Calculated properties

r²SCAN on HSE06 geometries predicts that S on O's site in monoclinic HfO2 (space group P21/c) (charge +1, spin 1/2, on the O site with 3 Hf at a mean 2.08 Å, about C1 symmetry, nucleus: Hf with 6 O at 2.06 to 2.17 Å and 1 S at 2.44 Å, 2.44 Å from the atom with the most spin) (remark: this charge is never the stable one; the isotropic part lacks core polarization) has an isotropic ¹⁷⁷Hf hyperfine coupling a of -16.6 MHz and an axial ¹⁷⁷Hf hyperfine coupling b (A∥ = a + 2b) of -0.87 MHz.